* EuIrAl4Si2 (space group P4/mmm), Mn substituting for Ir, 1 in 4: PBEsol substitution energy 2.45 eV
* PbSe2 (space group I4/mcm), Cl substituting for Se, 1 in 16: r2SCAN substitution energy -0.36 eV
* 4H-silicon carbide, Ge-for-Si substitution (GeSi) (site 2 of 2), 1 in 16: HSE06 (remark: doubtful: it includes the strain energy of another functional's geometry) substitution energy 1.39 eV
* tetragonal molybdenum digermanide, Pb-for-Ge substitution (PbGe), 1 in 18: PBEsol substitution energy 2.17 eV
* A15 SnMo3 (space group Pm-3n), Na-for-Sn substitution (NaSn), 1 in 8: r2SCAN substitution energy 3.13 eV
* Al2InSc5 (space group I4/mcm), Ti-for-Sc substitution (TiSc) (6-fold site), 1 in 20: r2SCAN substitution energy 0.61 eV
* breyite (CaSiO3) (space group P-1), Bi substituting for Si (site 1 of 3), 1 in 6: LDA (remark: doubtful: it includes the strain energy of another functional's geometry) substitution energy 7.77 eV
* Al3Cu2 (space group P-3m1), As-for-Cu substitution (AsCu), 1 in 12: HSE06 (remark: doubtful) substitution energy 1.19 eV